Formula	Symmetry	System	Functional	Result
Hf4TiSSe9	P3m1, #156	-	hybrid DFT (HSE06)	theoretical lowest direct band-gap energy E_dir 0.813 eV
Mg3Sn2S3Te2	R3m, #160	-	DFT-PBEsol	theoretical lowest direct band-gap energy E_dir 1.059 eV
RhNiZnGa	F-43m	-	DFT-PBEsol	DOS near EF (about ±0.2 eV) 0.510 states/eV per atom; avg. Fermi velocity vF 4.545 10⁵ m/s
C4H12F4O2Se2Sn2	P-1, #2	uniaxial [100] strain of +1.2%	rVV10	hole effective mass mh* harmonically averaged over directions 2.521 m₀; strain energy Es 0.068 meV atom⁻¹; uniaxial stress σ (positive in tension) 0.149 GPa